Compound; Space group; System; Functional; Remark; Result
Al,Gd-codoped t-ZrO2 (P42/nmc) with 3.12% Al and 3.12% Gd on the cation sublattice and 1.56% of O sites vacant for charge compensation; -; zero pressure, one Zr30AlGdO63 SQS; r²SCAN+rVV10; -; "ρ 6.068 g/cm³; effective frequency of the polar phonons 223 cm^-1"
orthorhombic LuPtGe; Pnma, #62; r2SCAN-relaxed structure, b < a < c; GGA-PBEsol; -; "ρ₀λ product along a (constant mean free path approximation) 19.8 ×10⁻¹⁶ Ω m²; ρλ along the b axis at constant λ 11.9 ×10⁻¹⁶ Ω m²; ρλ along the c axis at constant λ 24.8 ×10⁻¹⁶ Ω m²; ρ×λ figure of merit (constant mean free path, from the isotropic average of the conductivity tensor) 17.2 ×10⁻¹⁶ Ω m²"
a-InGaZnO4; -; "O atom (of those within 4 Å) whose 1s level changes most at an O vacancy holding one H (charge -1; with two electrons trapped on metals)"; r²SCAN ΔSCF; "not checked against measurements; a learned potential made the glass; without the cell's charged background, about 0.2 eV higher per unit of positive charge; some sites may ionize in a larger cell; some sites aren't minima in HSE06; some sites include a lasting rearrangement of the glass; most sites are probably less stable than at charge +1"; "avg. ΔBE(O 1s) (5 sites bonded to 2 In + 1 Ga + 1 Zn, vs. mean O BE of the defect-free film) 0.25 eV; avg. ΔBE(O 1s) (3 sites bonded to 1 In + 1 Ga + 1 Zn, vs. mean O BE of the defect-free film) -0.52 eV; average O 1s BE shift for the 5 sites with 1 In and 3 Zn nearest neighbors (vs. the O mean in the defect-free film) -0.81 eV"
dried a-SiO2 substrate with strained Si exposed at the surface and free OH at 1.4 groups/nm²; -; reaction SiH4 → SiH3* + H*, 1.45 nm² supercell; r²SCAN+rVV10; "one patch of a glass that a learned potential made; the slab has a lower form"; "Bader charge on the reacting O atom in the transition state -1.68 e; Bader charge on the reacting H atom in the transition state -0.75 e"
MoI surface species on an MoSi2(112) slab (tetragonal, Si-terminated); -; -; RPBE//rev-vdW-DF2; the same calculation in rev-vdW-DF2 missed its lab check; ΔE_f (vs. Mo(s), HI(g), H2(g)) -1.53 eV
gas-phase dissociative electron attachment e⁻ + HfCl3(NEt2) → HfCl3⁻ + NEt2; -; -; B2GP-PLYP-D3(BJ)//ωB97X-D3(BJ); not checked against measurements; thermodynamic energy threshold E_thr at 0 K 3.04 eV
gaseous TaCl4(dmae)⁺; -; doublet, cation of: tetrachloro(2-dimethylaminoethoxo)tantalum; ωB97X-D3(BJ); -; "maximum Hirshfeld atomic spin population for Cl 0.49; Hirshfeld spin population on the 2-dimethylaminoethoxo ligand 0.00"
gaseous TaH2Cl⁻; -; anion of: chlorodihydridotantalum; ωB97M-V//ωB97X-D3(BJ); a ground state's spin is unsure; multiplicity of the electronic ground state 4